{"formula": "hexagonal Pm (0001) covered by rhombohedral Bi4Se3 (0001)", "xc": "r2SCAN+rVV10", "work of separation (WoS) [J/m2]": 2.11, "shortest interatomic distance across the interface [Å]": 2.74, "Φ(film) − Φ(substrate) [eV]": 1.47}
{"formula": "tetragonal SnO2 (110) covered by tetragonal La2O2Te (101)", "xc": "r2SCAN+rVV10", "work of separation (WoS) [J/m2]": 0.985, "shortest interatomic distance across the interface [Å]": 2.41, "dipole potential step across the interface [eV]": -2.51}
{"formula": "Al on InAs(110)", "xc": "r2SCAN with HSE06 band edges", "remark": "this method failed a lab check: a barrier's change between two contacts on one III–V crystal; this method failed a lab check: a barrier's change between two nitrides or other such compounds on Si or Ge", "Φ_Bn [eV]": -0.486, "Φ_Bp [eV]": 0.735, "experimental value": "Al on InAs: Schottky barrier for holes = 0.38 eV ((110) face, 80 K, p-type, atomically clean or etched surface)"}
{"formula": "tetragonal CdSiAs2 (110)/cubic InSb (110)", "xc": "r2SCAN+rVV10 with HSE06 band edges", "valence band lineup (film measured from the substrate) [eV]": -0.341, "conduction band lineup (film measured from the substrate) [eV]": 1.02}
{"formula": "1L phosphorene on a Fe (110) electrode", "xc": "r2SCAN+rVV10 with HSE06 band edges", "remark": "the sheet didn't stay whole; this method failed a lab check: a barrier's change between two contacts, against spectra", "Φ_Bn [eV]": 0.626, "Φ_Bp [eV]": 0.892}
{"formula": "cubic YB12 (111)/rhombohedral Te4O9 (0001) interface", "xc": "r2SCAN+rVV10 with HSE06 band edges", "remark": "this method failed a lab check: a barrier's change between two metals on one substrate", "Φ_Bn [eV]": 0.357, "Φ_Bp [eV]": 3.26}
{"formula": "tetragonal AcOCl (001) covered by fcc Al (100)", "xc": "r2SCAN+rVV10", "shortest interatomic distance across the interface [Å]": 3.25, "dipole potential step across the interface [eV]": 0.175}
{"formula": "monoclinic Mg2CdSe3", "sg": "Cc, No. 9", "xc": "HSE06", "theoretical smallest direct gap [eV]": 2.84, "theoretical electronic band gap E_g with SOC included [eV]": 2.71}
{"formula": "tetragonal AgInS2 (101) covered by MAX-phase Zr2InN (0001)", "xc": "r2SCAN+rVV10", "shortest interatomic distance across the interface [Å]": 2.52, "dipole potential step across the interface [eV]": -0.493}
{"formula": "a-SiO2/a-HfO2 (oxide layer: 75% Tm + 25% In)", "xc": "r2SCAN", "remark": "a learned potential made the glass", "ΔV_T [V]": -0.171, "added stack thickness Δt [Å]": 2.51, "per-cation energy referenced to the corresponding crystalline oxide [eV]": 0.237}
{"formula": "hexagonal WSe2 (0001) covered by cubic RbI (100)", "xc": "r2SCAN+rVV10", "work of separation (WoS) [J/m2]": 0.213, "shortest interatomic distance across the interface [Å]": 3.69, "dipole potential step across the interface [eV]": -0.127}
{"formula": "hexagonal TlInS2 (0001)/monoclinic Zn2V2O7 (110)", "xc": "r2SCAN+rVV10 with HSE06 band edges", "valence band lineup (film measured from the substrate) [eV]": 3.09, "conduction band lineup (film measured from the substrate) [eV]": 0.426}